Calculated properties

low-density amorphous InGaZnO4 (5.24 g/cm³), O atom (neighbours Ga at 1.82 Å (which has 3 O), Zn at 2.05 Å (4 O), Zn at 2.15 Å (4 O), In at 2.53 Å (5 O); 2.06 Å from the defect) at an O vacancy (charge +1; the missing O was bonded to 2 Ga and 1 Zn; nearest metals Ga at 1.6 Å, Ga at 1.8 Å, Zn at 2.0 Å, Zn at 3.1 Å and Ga at 3.7 Å); LAK on r2SCAN geometries (remark: not checked against measurements; a learned potential made the glass; this form is never the stable one in HSE06); ¹⁷O Fermi contact term: -41.0 MHz; smallest-magnitude ¹⁷O A-tensor principal component: -25.8 MHz; principal ¹⁷O hyperfine coupling constant of intermediate magnitude: -26.1 MHz; largest-magnitude principal value of the ¹⁷O hyperfine tensor: -71.2 MHz